Simulation summary

crystal  system  theory  remark  net Bader charge of the hafnium atom in the ground state [e]  q$_{Bader}$(Hf) with the core hole (hole charge included) [e]
clean monoclinic HfO$_2$(001) surface  surface Hf atom (bonded to 6 O, and to O of the adsorbate; 1.1 Å below the adsorbate-free surface's top heavy atom) beside reacted HCOOH (split into CHO2 (on Hf) and H (on O)), surface coverage 0.95 nm⁻²  r2SCAN on r2SCAN+rVV10 geometries  the surface is metastable, as it has a lower form; other products may be lower  2.66  2.82